{"compound": "free-standing (010) slab of polar orthorhombic (Pca21) HfO₂ with 6 cation layers", "system": "P ∥ c, 1 × (O → NH) per face, 26 Å² cell", "method": "LDA on r2SCAN+rVV10 geometries", "remark": "not checked against measurements; the bare film is only metastable", "formation energy per NH replacing one O of the pristine slab, using NH₃ and producing H₂O (negative if favorable) [eV]": 1.302}
{"compound": "a free-standing (001) film of 6 cation layers cut from polar orthorhombic (Pca21) ZrO2", "system": "polar axis c, with 1 × (O added as a peroxide) on each face per 27 Å² cell, faces named by its polarization as cut", "method": "PBEsol on r2SCAN+rVV10 geometries", "remark": "not checked against measurements; the film left that phase as it relaxed, and what it became depends on the search; rough, as the bare film leaves this phase", "energy to add oxygen from O₂ to the adsorbate-free film as peroxide, per added atom (negative if downhill) [eV]": -0.037}
{"compound": "a free-standing (001) film of 6 cation layers cut from polar orthorhombic (Pca21) Hf0.5Zr0.5O2", "system": "polar axis c, Hf and Zr in alternate planes, with 2 H2O taken up on each face per 26 Å² cell, faces named by its polarization as cut", "method": "PBEsol on r2SCAN+rVV10 geometries", "remark": "the same calculation in r2SCAN+rVV10 missed its lab check; the film left that phase as it relaxed, and what it became depends on the search; rough, as the bare film leaves this phase", "reaction energy per H₂O taken up by the bare film (negative if exothermic) [eV]": -1.371}